compound & space group & case & method & remark & result \\
\hline
Pd$_3$Te$_2$(010) (Cmcm)/YNiBi(110) (F-43m) Schottky contact & - & - & r2SCAN+rVV10 with HSE06 band edges & this method failed a lab check: a barrier's change between two metals on one substrate & electron barrier 0.264 eV; hole barrier -0.0450 eV \\
Fm-3m ZrC(100) on Fm-3m HoN(100) & - & - & r2SCAN+rVV10 & this method failed a lab check: work of separation & work of separation 3.22 J/m² \\
Rb$_2$PtS$_2$(001) (Immm)/Cu$_2$CdGeTe$_4$(110) (I-42m) heterointerface & - & - & r2SCAN+rVV10 with HSE06 band edges & - & valence offset (film less substrate) 0.0868 eV; conduction offset (film less substrate) 1.97 eV \\
P63/mmc InSe(0001) on R-3m Al4C3(0001) & - & - & r2SCAN+rVV10 with HSE06 band edges & - & valence offset (film less substrate) -0.867 eV; conduction offset (film less substrate) -1.89 eV \\
junction between In$_{0.1875}$Al$_{0.8125}$As$_{0.5625}$Sb$_{0.4375}$ and In$_{0.875}$Al$_{0.125}$P$_{0.75}$Sb$_{0.25}$ on InAs(001) & - & - & HSE06 + spin-orbit coupling & - & electron barrier from the first layer into the second -0.566 eV; hole barrier from the first layer into the second -0.0197 eV; calculated first layer's gap 1.39 eV; calculated second layer's gap 0.801 eV \\
ZnSiN$_2$(010) (Pna2$_1$)/HfO$_2$(100) (P4$_2$/nmc) heterointerface, fit 2 & - & - & r2SCAN+rVV10 with HSE06 band edges & - & valence offset (film less substrate) 1.97 eV; conduction offset (film less substrate) 0.549 eV \\
BaMg$_5$Sn$_2$ & Immm, #71 & (1 3 0) surface & r²SCAN & - & surface energy 0.67 J/m2 \\
Fd-3m ZnFe2O4(100) on I-42d AgAlS2(101) & - & - & r2SCAN+rVV10 & - & work of separation 1.93 J/m²; shortest distance across 1.74 Å; interface dipole 0.449 eV \\
Cu$_6$Sn$_5$(110) (C2/c) covered by Zr(10-11) (P6$_3$/mmc) & - & - & r2SCAN+rVV10 & - & work of separation 3.07 J/m²; shortest distance across 2.62 Å; contact potential -0.372 eV \\
MoTe2 on Mo0.5W0.5Se2 & - & - & r2SCAN+rVV10 & - & binding energy 17.2 meV/Å²; spacing 3.73 Å; interface dipole -0.0364 eV \\
CdSnAs$_2$(110) (I-42d) covered by TaGe$_2$(10-10) (P6$_2$22) & - & - & r2SCAN+rVV10 & this method failed a lab check: work of separation & work of separation 1.65 J/m² \\
Pmc21 AlGaN2(110) [wurtzite (10-10)] on P63/mmc MoTe2(0001), fit 2 & - & - & r2SCAN+rVV10 & - & work of separation 0.492 J/m²; shortest distance across 3.14 Å; interface dipole 0.272 eV \\
InP(110) (F-43m) covered by CuGaO$_2$(01-12) (R-3m), fit 2 & - & - & r2SCAN+rVV10 & - & work of separation 0.620 J/m²; shortest distance across 2.25 Å; interface dipole -0.0646 eV \\
HfRu(111) (Pm-3m)/Rb$_2$O(111) (Fm-3m) Schottky contact & - & - & r2SCAN+rVV10 with HSE06 band edges & this method failed a lab check: a barrier's change between two metals on one substrate & electron barrier -0.147 eV; hole barrier 2.89 eV \\
P21/m Ta2Se3(10-1) on Amm2 BaTiO3(010) & - & - & r2SCAN+rVV10 & - & shortest distance across 1.92 Å; interface dipole 0.934 eV \\
PdSi contact to InGaP$_2$(110) & - & - & r2SCAN with HSE06 band edges & this method failed a lab check: a barrier's change between two contacts on one III–V crystal; this method failed a lab check: a barrier's change between two nitrides or other such compounds on Si or Ge & electron barrier 0.930 eV; hole barrier 0.803 eV \\
Mo0.75W0.25Se2 on PtSeS & - & - & r2SCAN+rVV10 with HSE06 band edges & - & electron barrier from the lower sheet into the upper 0.754 eV \\
Be contact to AlP(001) & - & - & r2SCAN with HSE06 band edges & this method failed a lab check: a barrier's change between two contacts on one III–V crystal; this method failed a lab check: a barrier's change between two nitrides or other such compounds on Si or Ge & electron barrier 0.426 eV; hole barrier 1.83 eV \\
P212121 GeF2(101) on P63/mmc BN(0001) & - & - & r2SCAN+rVV10 with HSE06 band edges & - & valence offset (film less substrate) -0.421 eV; conduction offset (film less substrate) -0.797 eV \\
OsAl$_2$(001) (I4/mmm)/CuInS$_2$(110) (I-42d) heterointerface & - & - & r2SCAN+rVV10 with HSE06 band edges & - & valence offset (film less substrate) 0.570 eV; conduction offset (film less substrate) 0.416 eV \\
AsSe$_2$ & C2, #5 & - & r2SCAN+D4 & - & density 4.78 g/cm³; energy above competing phases 15 meV/atom \\
AlP(110) (F-43m) covered by Al(110) (Fm-3m) & - & - & r2SCAN+rVV10 & - & shortest distance across 2.34 Å; interface dipole -0.430 eV \\
Pm-3m CoGa(110) on P4/nmm SrTiN2(001) & - & - & r2SCAN+rVV10 & - & shortest distance across 3.20 Å; interface dipole 2.23 eV \\
Al0.1875Ga0.8125N/Al0.8125Ga0.1875N on Al0.1875Ga0.8125N(10−10) & - & - & HSE06 + spin-orbit coupling & - & electron barrier from the first layer into the second 0.667 eV; calculated first layer's gap 3.62 eV; calculated second layer's gap 4.70 eV \\